DFT results

Compound, Case, Functional, Remark, "Activation energy Q for diffusion parallel to [2-1-10], incl. any defect formation [eV]", "Activation energy Q for diffusion parallel to [01-10], incl. any defect formation [eV]", Change in diffusion activation energy from bulk to boundary (direction of lowest activation energy) [eV], "Activation energy in the easiest direction minus the bulk value, plus the segregation energy [eV]"
Si diffusion along the coincidence interface of Ru(0001) with Si-terminated 3C-SiC(111), "4:3 supercell match, relative rotation 30°, with the strain (1.4% and 1.4%) applied to SiC", PBEsol, the same calculation in r2SCAN missed its lab check; an idealized interface, 3.15, 3.15, -1.47, -1.87